Computed values

We ran r²SCAN+rVV10 on SnKRbBr4 (I4mm) and found that its CBM effective mass is 0.27 m₀.